{"compound": "MgIn2Ga2", "space_group": "P4/mbm", "method": "PET-MAD-S 1.6 (machine-learned potential)", "elastic constant C44 [GPa]": 3.96, "Poisson's ratio (Hill average)": 0.411, "longitudinal speed of sound in a polycrystal [km/s]": 3.068, "transverse speed of sound in a polycrystal [km/s]": 1.191, "elastic Debye temperature [K]": 143.4}
{"compound": "AgZnAsO4", "space_group": "I-4", "method": "MACE-MPA-0+D3(BJ) (machine-learned potential)", "elastic constant C44 [GPa]": 21.77, "Poisson's ratio (Hill average)": 0.333, "longitudinal speed of sound in a polycrystal [km/s]": 3.788, "transverse speed of sound in a polycrystal [km/s]": 1.894, "elastic Debye temperature [K]": 256.4}
{"compound": "tetragonal ordered GaP0.2As0.8", "space_group": "I-4m2", "method": "SevenNet-l3i5 (machine-learned potential)", "elastic constant C44 [GPa]": 39.91, "Poisson's ratio (Hill average)": 0.285, "Vickers hardness (empirical estimate) [GPa]": 4.805, "longitudinal speed of sound in a polycrystal [km/s]": 4.657, "transverse speed of sound in a polycrystal [km/s]": 2.552, "elastic Debye temperature [K]": 297.5}
{"compound": "hexagonal W2MoN3", "space_group": "P-6m2", "method": "PET-MAD-S 1.6 (machine-learned potential)", "elastic constant C44 [GPa]": 81.35, "Poisson's ratio (Hill average)": 0.332, "longitudinal speed of sound in a polycrystal [km/s]": 5.899, "transverse speed of sound in a polycrystal [km/s]": 2.956, "elastic Debye temperature [K]": 456.4}
{"compound": "rhombohedral MgGa2Te4", "space_group": "R-3m", "method": "rVV10", "elastic constant C44 [GPa]": 10.16, "Poisson's ratio (Hill average)": 0.301}
{"compound": "tetragonal VPO5 (vanadyl phosphate)", "space_group": "P4/nmm", "method": "r2SCAN", "elastic constant C44 [GPa]": 25.95, "Poisson's ratio (Hill average)": 0.239, "longitudinal speed of sound in a polycrystal [km/s]": 6.180, "transverse speed of sound in a polycrystal [km/s]": 3.619, "elastic Debye temperature [K]": 529.3}
{"compound": "CrRh", "space_group": "P4/mmm", "method": "MACE-MPA-0 (machine-learned potential)", "elastic constant C44 [GPa]": 151.5, "Poisson's ratio (Hill average)": 0.223, "longitudinal speed of sound in a polycrystal [km/s]": 6.031, "transverse speed of sound in a polycrystal [km/s]": 3.603, "elastic Debye temperature [K]": 501.2}
{"compound": "tetragonal BaMgAg", "space_group": "I4/mmm", "method": "PET-OMAD-S (machine-learned potential)", "elastic constant C44 [GPa]": 13.59, "Poisson's ratio (Hill average)": 0.267, "longitudinal speed of sound in a polycrystal [km/s]": 2.843, "transverse speed of sound in a polycrystal [km/s]": 1.603, "elastic Debye temperature [K]": 170.9}
{"compound": "tetragonal Hf2Au3", "space_group": "I4/mmm", "method": "PET-OMat-S (machine-learned potential)", "elastic constant C44 [GPa]": 52.73, "Poisson's ratio (Hill average)": 0.403}
{"compound": "trigonal Ga5Al3Se7S", "space_group": "P3m1", "method": "PET-OMat-S+D3(BJ) (machine-learned potential)", "elastic constant C44 [GPa]": 8.52, "Poisson's ratio (Hill average)": 0.242}
{"compound": "rhombohedral In3Ga2As4Sb", "space_group": "R3m", "method": "PET-OMat-S (machine-learned potential)", "elastic constant C44 [GPa]": 16.60, "Poisson's ratio (Hill average)": 0.303, "Vickers hardness (empirical estimate) [GPa]": 3.253, "longitudinal speed of sound in a polycrystal [km/s]": 3.806, "transverse speed of sound in a polycrystal [km/s]": 2.025, "elastic Debye temperature [K]": 220.2}
{"compound": "cubic TiIrCuAl", "space_group": "F-43m", "method": "PBEsol", "elastic constant C44 [GPa]": 108.3, "Poisson's ratio (Hill average)": 0.366}